DFT results

When SbVS₄ [C2/m] is calculated with r2SCAN+rVV10, the electronic DOS in a window of about ±0.2 eV centered on the Fermi energy is 0.308 states/eV per atom, the DOS spin polarization near E_F is 76.09 % and the maximum spin magnetic moment on a single atom is 1.586 μ_B.